First-principles data

Task: estimate the DFT-r2SCAN result for Ba2MgF6 (space group I4/mmm).
Answer: magnetic moment per atom 0.00 μ_B/atom

Q: What does r²SCAN, for its lowest face give for RbTi4N5 (space group R-3m)?
A: The workfunction ϕ is 2.53 eV.